Computed values

According to DFT (r2SCAN), the (110) surface plane of Ta-Nb-Ru compound TaNb3Ru4 in P4/mmm (10.7 Å film) has an electronic density of states near the Fermi level (within about 0.2 eV) of 0.914 states/eV per atom.
According to DFT (r2SCAN), the (110) surface of Fe8Ga in I4/mmm (11.9 Å film) has an electronic density of states near the Fermi level (within about 0.2 eV) of 0.659 states/eV per atom, a spin polarisation in the vicinity of the Fermi level of -51.59 % and a largest local magnetic moment (spin contribution) of 3.000 μ_B.
According to hybrid DFT (HSE06), a (100) film of TaWMo (about 13 Å thick, with Ti for the outermost Mo) has an electronic density of states near the Fermi level (within about 0.2 eV) of 0.702 states/eV per atom.
At the DFT (PBEsol) level, the (101) surface of La3W2N6 in I4/mmm (3.9 Å film) shows an electronic density of states near the Fermi level (within about 0.2 eV) of 0.502 states/eV per atom.
At the HSEsol level, the (010) surface of Ca2AgCu2 in C2/c (5.6 Å film) (remark: doubtful) shows an electronic density of states near the Fermi level (within about 0.2 eV) of 0.382 states/eV per atom.
At the r²SCAN+SOC level, the (100) surface plane of Ta-Au-Al compound TaAuAl in P4/nmm (8.5 Å film) shows an electronic density of states near the Fermi level (within about 0.2 eV) of 0.552 states/eV per atom.
According to hybrid DFT (HSE06), the Ti-Ga-Sn compound Ti4GaSn in P-6m2 has an electronic density of states near the Fermi level (within about 0.2 eV) of 0.585 states/eV per atom.
According to hybrid DFT (HSE06), a thin (100)-oriented layer of Mg-Sc-Sn compound Mg2ScSn3 (about 9 Å thick ({110} on the underlying tetragonal axes), with Zn for the outermost Mg) has an electronic density of states near the Fermi level (within about 0.2 eV) of 0.466 states/eV per atom.